Computed values

HSE06-D3(BJ)//r²SCAN+rVV10 predicts that the etch step (*O)SiF3 + HF(g) → *OH + SiF4(g) (HF breaking the last Si-O back bond; once the site has reacted with 1 HF) on α-quartz SiO2(0001) slab terminated with 9.7 fluorine atoms per nm² (lateral cell size: 1.44 nm²) (remark: not checked against measurements) has an adsorption energy of the pre-reaction complex (negative if exothermic) of -0.24 eV, a reaction energy from separated reactants to separated products of -0.10 eV, an adsorbed product complex energy with respect to the isolated reactants of -0.49 eV and an E_des of the gaseous product of 0.40 eV.

r²SCAN+rVV10 predicts that the reaction H2O(g) → OH* + H* (dissociative adsorption) at the two atoms of one dimer (bare Si and bare Si) on otherwise Cl-terminated Si(001)-(2×1) (computational cell spanning 2.36 nm^2) (remark: not checked against measurements) has an energy of adsorption of the unreacted species (exothermic taken as negative) of -1.22 eV and a reaction energy ΔE_r with respect to the isolated reactants of -2.94 eV.